First-principles data

formula, space group, system, functional, result
CuMgNi₂O₄, #12, -, r²SCAN+U, calculated smallest valence-to-conduction band separation at the same k-point 1.54 eV
Ba2SbI, R-3m, -, HSEsol, calculated smallest valence-to-conduction band separation at the same k-point 1.54 eV; calculated electronic band gap Eg with SOC included 1.30 eV; mass density 4.88 g/cm^3; formation energy with respect to competing phases -21 meV per atom
NaBrO3, R3c, -, hybrid DFT (HSE06), calculated smallest valence-to-conduction band separation at the same k-point 5.49 eV
FeSO₄·5H₂O, #2, -, hybrid DFT (HSE06), calculated smallest valence-to-conduction band separation at the same k-point 4.30 eV
Sr₂LaAlO₅, #11, treated as non-magnetic, r²SCAN+U, calculated smallest valence-to-conduction band separation at the same k-point 3.60 eV
Au₃B₇O₁₃Cl, #219, -, hybrid DFT (HSE06), calculated smallest valence-to-conduction band separation at the same k-point 2.18 eV
BaReO₃, #58, -, hybrid DFT (HSE06), calculated smallest valence-to-conduction band separation at the same k-point 1.93 eV; mass density 7.21 g/cm^3; formation energy with respect to competing phases -41 meV per atom
SrAcFePaO₆, #7, -, r²SCAN+U, calculated smallest valence-to-conduction band separation at the same k-point 2.07 eV